Computed values

Formula, Space group, Theory, Reflectivity at 450 nm [%], Reflectivity at 550 nm [%], Reflectivity at 633 nm [%], Reflectivity at 650 nm [%]
ZrAgSn, "Pnma, No. 62", DFT (r2SCAN), 47, 46, 47, 48
CaLaNi4Ge2, "P-6m2, No. 187", DFT (r2SCAN), 43, 47, 48, 50